Simulation summary

According to DFT-r2SCAN, V7Nb10Ge3 (No. 12) has a mean atomic volume of 15.9 Å³ per atom.